Calculated properties

We ran transition-state theory with Eckart tunneling on CCSD(T)//ωB97X-D3(BJ) on the gas-phase ligand exchange SiF4 + SiH(CH3)3 → SiHF3 + SiF(CH3)3 (remark: not checked against measurements) and found that its log₁₀ of the second-order rate constant (cm³ molecule⁻¹ s⁻¹) in the infinite-pressure limit at 100 °C is -36.7, its log₁₀ of the second-order rate constant (cm³ molecule⁻¹ s⁻¹) in the infinite-pressure limit at 200 °C is -31.9, its log₁₀ of the second-order rate constant (cm³ molecule⁻¹ s⁻¹) in the infinite-pressure limit at 300 °C is -28.7 and its log₁₀ of the second-order rate constant (cm³ molecule⁻¹ s⁻¹) in the infinite-pressure limit at 400 °C is -26.5.
We ran transition-state theory with Eckart tunneling on PW6B95-D3(BJ)//ωB97X-D3(BJ) on the protonolysis reaction ZrCl₄ + CH₃CH(CH₃)OH → Zr(CH₃CH(CH₃)O)Cl₃ + HCl in the gas phase (remark: the same calculation in ωB97M-V missed its lab check on rates) and found that its log₁₀ of the second-order rate constant (cm³ molecule⁻¹ s⁻¹) in the infinite-pressure limit at 100 °C is -14.6, its log₁₀ of the second-order rate constant (cm³ molecule⁻¹ s⁻¹) in the infinite-pressure limit at 200 °C is -14.7, its log₁₀ of the second-order rate constant (cm³ molecule⁻¹ s⁻¹) in the infinite-pressure limit at 300 °C is -14.6 and its log₁₀ of the second-order rate constant (cm³ molecule⁻¹ s⁻¹) in the infinite-pressure limit at 400 °C is -14.6.
When the gas-phase Cp protonolysis CpTa(CO)4 + CH₃OH → Ta(CH₃O)(CO)₄ + CpH is calculated with transition-state theory with Eckart tunneling on PW6B95-D3(BJ)//ωB97X-D3(BJ) (remark: the same calculation in ωB97M-V missed its lab check on rates), the log₁₀ of the second-order rate constant (cm³ molecule⁻¹ s⁻¹) in the infinite-pressure limit at 100 °C is -31.8, the log₁₀ of the second-order rate constant (cm³ molecule⁻¹ s⁻¹) in the infinite-pressure limit at 200 °C is -28.2, the log₁₀ of the second-order rate constant (cm³ molecule⁻¹ s⁻¹) in the infinite-pressure limit at 300 °C is -25.8 and the log₁₀ of the second-order rate constant (cm³ molecule⁻¹ s⁻¹) in the infinite-pressure limit at 400 °C is -24.1.
When the gas-phase reaction Ru(C2H5)Cp(CO)2 + Si(OH)(OSiH3)3 → Ru(OSi(OSiH3)3)Cp(CO)2 + C2H6 (second reactant: a molecular model of a lone silanol; surface modeled: silica) is calculated with transition-state theory with Eckart tunneling on PW6B95-D3(BJ)//ωB97X-D3(BJ) (remark: not checked against measurements; a lower saddle may exist), the log₁₀ of the second-order rate constant (cm³ molecule⁻¹ s⁻¹) in the infinite-pressure limit at 100 °C is -34.0, the log₁₀ of the second-order rate constant (cm³ molecule⁻¹ s⁻¹) in the infinite-pressure limit at 200 °C is -30.5, the log₁₀ of the second-order rate constant (cm³ molecule⁻¹ s⁻¹) in the infinite-pressure limit at 300 °C is -28.2 and the log₁₀ of the second-order rate constant (cm³ molecule⁻¹ s⁻¹) in the infinite-pressure limit at 400 °C is -26.6.
We ran transition-state theory with Eckart tunneling on ωB97M-V//ωB97X-D3(BJ) on the protonolysis reaction HfI₄(g) + HBr(g) → HfBrI₃(g) + HI(g) (remark: this method missed its lab check on rates) and found that its log₁₀ of the second-order rate constant (cm³ molecule⁻¹ s⁻¹) in the infinite-pressure limit at 100 °C is -16.8, its log₁₀ of the second-order rate constant (cm³ molecule⁻¹ s⁻¹) in the infinite-pressure limit at 200 °C is -15.8, its log₁₀ of the second-order rate constant (cm³ molecule⁻¹ s⁻¹) in the infinite-pressure limit at 300 °C is -15.1 and its log₁₀ of the second-order rate constant (cm³ molecule⁻¹ s⁻¹) in the infinite-pressure limit at 400 °C is -14.6.
We ran transition-state theory with Eckart tunneling on CCSD(T)//ωB97X-D3(BJ) on the gas-phase abstraction SiH(CH3)3 + CH3 → Si(CH3)3 + CH4 (remark: this method's rates of abstraction were about tenfold off measurements) and found that its log₁₀ of the second-order rate constant (cm³ molecule⁻¹ s⁻¹) in the infinite-pressure limit at 100 °C is -18.0, its log₁₀ of the second-order rate constant (cm³ molecule⁻¹ s⁻¹) in the infinite-pressure limit at 200 °C is -16.9, its log₁₀ of the second-order rate constant (cm³ molecule⁻¹ s⁻¹) in the infinite-pressure limit at 300 °C is -16.1 and its log₁₀ of the second-order rate constant (cm³ molecule⁻¹ s⁻¹) in the infinite-pressure limit at 400 °C is -15.6.
When the abstraction B(CH₃)₃(g) + CF₃(g) → B(CH₂)(CH₃)₂(g) + CHF₃(g) is calculated with transition-state theory with Eckart tunneling on PBE0-D3(BJ)//ωB97X-D3(BJ), the log₁₀ of the second-order rate constant (cm³ molecule⁻¹ s⁻¹) in the infinite-pressure limit at 100 °C is -15.9, the log₁₀ of the second-order rate constant (cm³ molecule⁻¹ s⁻¹) in the infinite-pressure limit at 200 °C is -15.5, the log₁₀ of the second-order rate constant (cm³ molecule⁻¹ s⁻¹) in the infinite-pressure limit at 300 °C is -15.2 and the log₁₀ of the second-order rate constant (cm³ molecule⁻¹ s⁻¹) in the infinite-pressure limit at 400 °C is -15.0.
We ran transition-state theory with Eckart tunneling on PBE0-D3(BJ)//ωB97X-D3(BJ) on the gas-phase protolysis TaHCp2Cl2 + HCl → TaCp2Cl3 + H2 (remark: the same calculation in ωB97M-V missed its lab check on rates) and found that its log₁₀ of the second-order rate constant (cm³ molecule⁻¹ s⁻¹) in the infinite-pressure limit at 100 °C is -26.7, its log₁₀ of the second-order rate constant (cm³ molecule⁻¹ s⁻¹) in the infinite-pressure limit at 200 °C is -24.0, its log₁₀ of the second-order rate constant (cm³ molecule⁻¹ s⁻¹) in the infinite-pressure limit at 300 °C is -22.2 and its log₁₀ of the second-order rate constant (cm³ molecule⁻¹ s⁻¹) in the infinite-pressure limit at 400 °C is -20.9.